Computed values

At the ωB97M-V//ωB97X-D3(BJ) level, gaseous MoCl5(thf)⁺ (singlet, cation of: pentachloro(tetrahydrofuran)molybdenum) shows a ΔE(singlet → triplet) excluding zero-point energy of 0.49 eV.